Computed values

Compound  Space group  Method  Interband ε2 (0.5 eV)  Interband ε2 (0.75 eV)  Interband ε2 (1 eV)  Interband ε2 (1.25 eV)  Interband ε2 (1.5 eV)  Interband ε2 (2 eV)
Mg2AgGa  P4/mmm, no. 123  r²SCAN  64  81  44  22  20  10
RhZn2  Fddd  r²SCAN  34  25  22  20  17  21